Simulation summary

With r2SCAN, we obtain for SrCaPd2Cd4Si2 [C2] an enthalpy of formation of -0.40 eV/atom. With PET-OMat-S (machine-learned potential), we obtain for Ba2Ru3O8 [C2/m] a cell volume per atom of 15.3 Å^3/atom. With r2SCAN, we obtain for Zr₂TlN [No. 194] a density of states within about 0.2 eV of the Fermi energy of 0.445 states/eV per atom. With MACE-MPA-0 (machine-learned potential), we obtain for Cd₂Mg₂SeTe₃ [No. 156] a B0 of 35 GPa. With PBEsol, we obtain for A15 Cr₃Ir an enthalpy of formation of -0.06 eV/atom. With HSE06+D3, we obtain for C₁₁H₂₄Cl₆In₂Te₂ [No. 2] an electron effective mass of 1.57 m_0. With HSE06+D3(BJ), we obtain for CF₂OS [No. 14] (remark: doubtful) a hole effective mass mh* harmonically averaged over directions of 3.921 m_0. Calculations on Sr2Nb2O7 [Cmc21] (-3% biaxial strain in the (001) plane) with PBEsol (remark: doubtful: the cell isn't fully relaxed) yield an electron effective mass of 1.30 m_0.